Calculated properties

compound & symmetry & functional & magnetic moment [μB/atom] \\
\hline
MgCoO2 & P21/m & PBE+U & 0.00 \\